Calculated properties

At the RPBE on r2SCAN geometries level, In migration by the vacancy mechanism in NiAl (Pm-3m) (starting from In on Ni's site and a vacancy of Ni, whose lowest pair has In moved to Al's site) (remark: the same calculation in r2SCAN missed its lab check; an upper bound) shows a diffusion activation energy at constant vacancy concentration of 2.04 eV.

According to RPBE//rev-vdW-DF2, the reaction SiH3CH3* → CH3* + SiH3* on Si-terminated NiSi2(111) precovered with 15.6 Ni per nm² (1.15 nm² cell) (remark: not checked against measurements) has a ΔEr (each adsorbed species calculated separately) of 0.38 eV.

At the PBEsol on HSE06 geometries level, a palladium substitutional on silicon (Pd_Si) in beta-Si3N4 (charge +1, spin 1/2, about Cs symmetry, nucleus: Si with 4 N at 1.72 to 1.73 Å, 3.15 Å from the atom with the most spin, mean of 2 alike) (remark: the isotropic part lacks core polarization) shows an isotropic hyperfine constant a(²⁹Si) of -10.5 MHz and a b(²⁹Si) (A∥ = a + 2b) of -1.13 MHz.

At the HISS level, Hf-site Ga near the a-HfO2/a-InGa3Zn2O8 interface (a-HfO2 side, 1.9 Å from interface 1, site with 6 O nearest neighbors) (remark: one site in one model; a metastable level in HSE06; involves a charge at which the stack's own anions bond to each other; not converged with the cell's size; the same calculation in HSE06 missed its lab check) shows a (+1/0) charge transition level above the VBM of amorphous InGa3Zn2O8 of 2.79 eV.

At the DFT (r2SCAN) level, a Zn atom (neighbours O at 1.95, 1.96 and 1.98 Å; nearest metal Zn at 2.72 Å; 1.78 Å from the defect) with the most spin in its sphere at an O vacancy (charge +1; the missing O was bonded to 4 Zn; nearest metals Zn at 1.8 Å, Zn at 2.1 Å, Zn at 3.1 Å, Zn at 3.2 Å and In at 3.4 Å) in amorphous InGaZnO_x (In/Ga/Zn molar ratio 1/1/4) (remark: not checked against measurements; a learned potential made the glass; it may ionize in a larger cell; the isotropic part lacks core polarization; this form is never the stable one in HSE06) shows an isotropic part of the ⁶⁷Zn hyperfine interaction of 276 MHz, a ⁶⁷Zn hyperfine coupling Axx (smallest-magnitude principal value) of 265 MHz, an intermediate-magnitude principal value of the ⁶⁷Zn hyperfine tensor of 269 MHz and a zinc-67 principal hyperfine parameter A of largest magnitude of 293 MHz.

According to harmonic transition-state theory on r2SCAN+rVV10//rev-vdW-DF2, the hfac (hexafluoroacetylacetonate) H-loss step Ir(hfac)(CO)2* → Ir(CF3C(O)CC(CF3)O)(CO)2* + H* on Ir(211) precovered with 2.2 Si per nm² (1.82 nm² cell, hfac: hexafluoroacetylacetonate) (remark: the same calculation in rev-vdW-DF2 missed its lab check on clean surfaces' barriers; may be too fast, as any rise to the separated fragments isn't counted) has a log10 of the forward rate constant in s⁻¹ at 200 °C of 8.9, a log10 of the forward rate constant in s⁻¹ at 300 °C of 9.8, a log10 of the forward rate constant in s⁻¹ at 400 °C of 10.4 and a log₁₀ of the surface reaction probability per collision from the gas phase at 300 °C of 0.0.

At the r2SCAN ΔSCF on r2SCAN+rVV10 geometries level, a C atom (bonded to 3 F and C; one of 2 alike) of intact adsorbed hexafluoroacetylacetone (enol) on pristine aluminum (111) substrate (areal coverage of 0.91 per square nanometer) (remark: its lab check passed, but had no case like this) shows a binding energy of the C 1s photoemission line (zero at the Fermi level, calibrated using one measured line) of 292.11 eV.

According to HSE06 on r2SCAN+rVV10 geometries, Mg-Zr co-doped wurtzite AlN with 16.7% Mg and 16.7% Zr on the cation sites ((0001) film, +2% biaxial strain, one Al32Mg8Zr8N48 SQS, lowest-barrier unconstrained switching path found, 48 f.u.) has a theoretical band gap (at the transition state) of 3.0 eV.

At the HSE06 ΔSCF on r2SCAN geometries level, the carbon–strontium complex (C_O–Sr_Hf) in ordered Hf0.5Zr0.5O2 (Pc, monoclinic) (polar orthorhombic phase, Hf and Zr in alternate (001) planes, charge 0, on the O site with 2 Zr at 2.04 to 2.16 Å and 1 Hf at 2.13 Å, atom: Zr with 6 O at 2.03 to 2.29 Å and 1 C at 2.12 Å, 2.1 Å from the defect) (remark: such values missed their lab check, which had only other elements) shows an EB(Zr 3d) − EB(Zr 3d, perfect crystal) of -1.24 eV.

At the DD-r2SCAN level, a chlorine substitutional on oxygen (Cl_O) in cubic Y2O3 (N↑ − N↓ equivalent to 0 μB at q = +1 and 1 μB at q = 0) shows a mass-weighted lattice relaxation ΔQ between the +1 and 0 charge states of 2.78 amu^½ Å and a peak atomic displacement for the +1/0 charge-state pair of 0.14 angstrom.

According to RPBE//r2SCAN+rVV10, the reaction In(CH3)2* → InCH3* + CH3* (decomposition of an adsorbed fragment; the group's CH3 moves to a surface Ge atom that is three or more bonds from its site, and its In atom bonds to a surface Ge atom that is two bonds from its site) at the two atoms of one dimer (Ge-In(CH3)2 and Ge-CH3) on otherwise adsorbate-free Ge(001)-(2×1) (in-plane supercell area 2.56 nm²) (remark: r2SCAN+rVV10 missed its lab check on barriers; the reference surface relaxed to a lower form) has a ΔE‡ of 0.83 eV and a reverse reaction barrier of 1.35 eV.

At the ωB97M-V/C-PCM//B3LYP-D4 level, Si(OH)3–CH3 + OH⁻(aq) (Si–C cleavage, low-k SiCOH cluster model) (associative attack at 1 molar etchant, with 2 more water molecules included explicitly) (remark: this method missed its lab check) shows a reactant-complex free energy at 25 °C, referenced to the free reactants of -16.4 kJ mol⁻¹, a G_rel of the 1st TS (forming Si–O bond, 25 °C, zero at separated reactants) of 30.3 kJ mol⁻¹, a Gibbs free energy change for forming the intermediate adduct from the separated reactants at 25 °C of 19.6 kJ mol⁻¹, a Gibbs energy of the Si–C cleavage/H-transfer transition state (TS2) at 25 °C measured from the reactants at infinite separation of 100.1 kJ mol⁻¹ and a G(product complex) − G(separated reactants) at 25 °C of -102.9 kJ mol⁻¹.

At the r2SCAN+rVV10//rev-vdW-DF2 level, SiH2CH3* dissociation into CH3* and SiH2* on Pt(111) (remark: the same calculation in rev-vdW-DF2 missed its lab check; the path may rise further; only an estimate, as no saddle converged; further bonds break past the saddle) shows a forward activation barrier from the adsorbed reactant of 0.02 eV.

At the level of a mean-field microkinetic model on rev-vdW-DF2 (worse than guessing on published processes), thermal ALD of HfSi on Si-terminated HfSi(210) (axes b < c < a) from Hf(N(CH3)2)3Cp, then SiHCl3, then H2 (doses: 10 Pa for 2 s then 100 Pa for 10 s then 100 Pa for 10 s, with 5 s purges) (remark: this model missed its lab check; the model has no sink for the precursor's carbon, so any that stays limits growth; some by-products' volatility is assumed; no growth of HfSi, with solid C favoured; that may be false, as this functional puts deposition too far uphill; not yet steady) shows a net number of Hf atoms deposited per unit area per cycle at 100 °C of 0.00 atoms/nm² and a net number of Si atoms deposited per unit area per cycle at 100 °C of 0.00 atoms/nm².

At the r2SCAN+rVV10 level, polar orthorhombic (Pca21) ZrO2 with Al on 12.5% of the cation sites and compensating vacancies on 3.12% of the O sites, with the dopants filling adjacent cation planes in turn, normal to the polar phase's c axis (stress-free, Zr28Al4O62 cell, single domain, axis 1 the long one and 3 along the polarization as counted from fluorite) (remark: not checked against measurements; the polar phase is strongly distorted) shows an elastic constant C44 of 61 GPa, an elastic constant C55 of 35 GPa and an elastic constant C66 of 91 GPa.

According to rev-vdW-DF2, solid Nd(C2H12B2N)3(thf) (C2H12B2N has SMILES [BH3-][N+]([BH3-])(C)C) (molecular crystal, space group Pca21, 8 formula units per primitive cell, an ordered model of a disordered crystal) (remark: this method missed its lab check on differences between like compounds; this functional's sublimation energies depend on the pseudopotentials) has a ΔE_sub (static, no vibrations) of 142.6 kJ mol⁻¹, a ΔH_sub(298 K) estimated as ΔE_static − 2RT of 137.7 kJ mol⁻¹, a rigid-molecule static sublimation energy (in-crystal molecular geometry) of 149.5 kJ mol⁻¹ and an energy change on relaxing an isolated molecule from its crystal geometry of -6.9 kJ mol⁻¹.

According to LAK ΔSCF on r2SCAN geometries, a hydroxyl's O at interstitial H (charge +1) in amorphous In-Ga oxide (In:Ga = 1:1) (remark: a learned potential made the glass; some sites include a lasting rearrangement of the glass) has a 1σ width of the O 1s core-level shift (CLS) distribution for 32 sites of 0.37 eV.

According to HISS, a magnesium substitutional on silicon (Mg_Si) in 3C-SiC (F-43m, cubic) (N↑ − N↓ equivalent to 2 μB at q = 0 and 1 μB at q = -1) (remark: this method missed its lab check) has an acceptor level (-/0) above Ev of 1.04 eV and an acceptor level (-/0) below Ec of 1.71 eV.

At the r2SCAN+rVV10 level, the ligand transfer F* + SiHCl(CH3)2 → H* + SiFCl(CH3)2, which hands H to a top Zn atom (originally bonded to 5 F) on ZnF2(110) surface (1.65 nm² slab cell) shows a length of the newly formed H-Zn bond in the product of 1.77 angstrom.

According to HSE06 on r2SCAN geometries, the 18 Ga atoms in amorphous In-Ga-Zn oxide (In:Ga:Zn = 2:1:1) (defect-free, quenched sample 8) (remark: such values missed their lab check; a learned potential made the glass) has a mean abs(C_Q) of Ga-71 over all sites of 18.2 MHz, an average absolute ⁷¹Ga NQCC (C_Q) across the 11 sites bonded to 4 O atoms of 19.1 MHz and an average absolute ⁷¹Ga NQCC (C_Q) across the 7 sites bonded to 5 O atoms of 16.8 MHz.

At the ωB97M-V//ωB97X-D3(BJ) level, the pre-reactive complex for the oxidative addition reaction RhH(PF3)3 + HI → RhH2I(PF3)3 in the gas phase (S = 0) (remark: not checked against measurements) shows an enthalpy relative to the separated reactants at 298 K of -44.1 kJ mol⁻¹.

At the r2SCAN with half a core hole level, an O atom (neighbours Ga at 1.88 Å (which has 4 O), Ga at 1.92 Å (4 O), Ga at 1.98 Å (4 O); 1.92 Å from the defect) at an O vacancy (charge +2; the missing O was bonded to 2 Ga and 2 Zn; nearest metals Ga at 1.8 Å, Ga at 2.4 Å, Zn at 2.5 Å, Zn at 2.8 Å and Zn at 2.8 Å) in amorphous GaZnO_x (Ga/Zn = 1/1) (broadening = 1 eV, energy calibrated to expt. ZnO peak) (remark: not checked against measurements; a learned potential made the glass; includes a lasting rearrangement of the glass) shows an absolute height of the 1st of 2 peaks in the oxygen K-edge absorption spectrum of 1.17 Mb and a σ_peak (O K-edge, 2nd of 2 peaks) of 0.80 Mb.

At the DFT (r2SCAN) level, the zinc–beryllium complex (Zn_Ga–Be_i) in wurtzite GaN (P63mc, hexagonal) (charge +1, Cs symmetry, local vibrational mode: the 7th highest of 7, in a phonon gap) shows a modal KE fraction (N neighbour, 1.75 Å from defect Be) of 0.39, a KE(defect Be)/KE(mode) of 0.20, a fraction of the mode's kinetic energy on an N atom 1.65 Å from the defect's Be (larger fraction of 2 such atoms) of 0.13, a proportion of the vibrational mode's kinetic energy carried by an N neighbour 1.65 Å away from the Be of the defect (lesser share of 2 such neighbours) of 0.12 and a kinetic energy distribution (KED) fraction for one zinc atom 2.23 Å from the defect's beryllium of 0.04.

At the harmonic transition-state theory on RPBE//rev-vdW-DF2 level, the reaction SiH4* → SiH3* + H* on Si-terminated Mo3Si(110) precovered with 17.7 Si per nm² (1.35 nm² cell) (remark: the saddle has no imaginary mode on a rigid slab; the search may have missed a lower arrangement of the layer; the reactant is unbound in this method, so this means little) shows a log10 of the forward rate constant in s⁻¹ at 200 °C of 2.1, a log10 of the forward rate constant in s⁻¹ at 300 °C of 3.6 and a log10 of the forward rate constant in s⁻¹ at 400 °C of 4.6.

At the HISS level, Mg on Zn's site next to a vacancy of Zn in InGaZnO4 (P2/m) (with its cations ordered, net spin 1 μB at charge +1 and 0 μB at charge 0) (remark: one charge is never the lowest (negative U); such barriers missed their lab check, and real ones can be far lower) shows a classical electron capture barrier at charge +1 from the configuration coordinate diagram of 0.03 eV, a non-radiative electron-capture barrier by Marcus theory, starting from charge state +1 of 0.05 eV and an Eb (Marcus), hole capture, q = 0 of 0.00 eV.

According to r2SCAN on HSE06 geometries, the platinum–tin complex (Pt_Si–Sn_Si) in diamond cubic Si (Fd-3m, cubic) (charge +1, spin 1/2, about Cs symmetry, nucleus: Si with 1 Pt at 2.34 Å and 3 Si at 2.34 to 2.39 Å, 4.04 Å from the atom with the most spin, mean of 2 alike) has a spin-up minus spin-down electron count in the atom's Voronoi cell of 0.066 electrons.

According to DFT-PBEsol, the band of the scissor of SH2 bonded to Zn (3 modes per cell) at the reacting site before the step S-H* + HfCl4 → S-HfCl3* + HCl on ZnS(110) (B3 structure) with a partially dissociated H2S layer (1:1 with surface Zn, one-third present as SH + H) (1.2 nm² per periodic cell) (remark: not checked against measurements) has an IR intensity per cell from the dynamic dipole normal to the surface of 3.6 km/mol.

According to HISS, interstitial oxygen near the interface between HfO2 and Ge(001) (1.1 Å into the Ge from interface 1, the upper (001) face of Ge against HfO2, bonded to 2 Ge at charge +2, bonded to 1 Ge + 1 Hf at charge -2) (remark: one site in one model; includes a wider rearrangement of the stack; its rebonding leaves an atom further out short of a bond; not converged with the cell's size; its depth differs with its charge; the same calculation in HSE06 missed its lab check) has a defect effective U parameter centered on charge state 0 of 1.72 eV and a defect effective U parameter centered on charge state -1 of -1.38 eV.

According to PBE0-D3(BJ)//ωB97X-D3(BJ), the gas-phase abstraction Rh(MeCp)(chd) + F → Rh(cyclo[C(CH2)CHCHCHCH])(chd) + HF (chd: 1,3-cyclohexadiene) (remark: the same calculation in ωB97M-V missed its lab check on transition metals' reaction enthalpies) has a reaction enthalpy ΔHr (298 K) of -181.3 kJ mol⁻¹.

According to DFT (r2SCAN), an In atom (bonded to 5 O; to 4 O without the defect; 2.99 Å from the defect) at interstitial H (charge -1; as a hydroxyl; nearest metals In at 2.6 Å, In at 2.7 Å, In at 2.7 Å, In at 3.0 Å and In at 3.1 Å) in amorphous In-Zn oxide (In:Zn = 5:1) (remark: such values missed their lab check, which had only other elements; a learned potential made the glass; it may ionize in a larger cell; metals trap two of the electrons, and in HSE06 such forms are almost never as stable as charge +1; includes a lasting rearrangement of the glass) has a QCC C_Q for In-115 of -315 MHz and a quadrupolar asymmetry parameter ηQ of 0.84.

At the LAK on r2SCAN+rVV10 geometries level, vanadium-doped 2H-WS2 (P63/mmc) at a doping level of 5.7×10²⁰ atoms/cm³ (3.12% W-site substitution) (non-SOC calculation, bulk layered phase, ordered array of charge-neutral dopants, undoped lattice constants from r2SCAN+rVV10) (remark: the same calculation in HSE06 missed its lab check) shows a theoretical shift in band-gap energy when the undoped host is given as many holes, balanced by a uniform negative background charge of 0.003 eV, a m*_opt (undoped host + jellium, same hole concentration) of 0.744 m_e and an unscreened ħω_p (undoped host, same hole concentration in jellium) of 1.03 eV.

According to binary-encounter-Bethe (BEB) theory on G0W0 levels//ωB97X-D3(BJ), gaseous SnMe2(OH) (name: hydroxodimethyltin) (remark: not checked against measurements) has an incident electron energy at maximum ionization cross section of 70 eV.